r²SCAN+rVV10 gives C15H20N2O3 (space group Cc, monoclinic) a CBM effective mass of 8.90 m₀.